First-principles data

When an In atom (bonded to 6 O; 3.14 Å from the defect) at an O vacancy (charge +2; the missing O was bonded to 1 In and 2 Ga; nearest metals Ga at 1.8 Å, Ga at 2.3 Å, In at 2.5 Å, In at 3.1 Å and In at 3.4 Å) in amorphous In-Ga mixed oxide with a molar In-to-Ga ratio of 1:1 is calculated with r2SCAN meta-GGA (remark: such values missed their lab check, which had only other elements; a learned potential made the glass), the quadrupole coupling constant C_Q of ¹¹⁵In is -245 MHz and the EFG asymmetry parameter η is 0.57.